ωB97X-D3(BJ) predicts that gaseous TaO2Br⁺ (doublet, cation of: bromodioxotantalum) has a Hirshfeld charge q(Ta) of 1.19 e, a lowest net atomic charge on O from Hirshfeld population analysis of -0.21 e, a most positive O net atomic charge by Hirshfeld partitioning of -0.07 e, a Hirshfeld charge q(Br) of 0.10 e, a Hirshfeld spin density on Ta of -0.08 and a least positive Hirshfeld spin population of any oxygen atom of 0.23.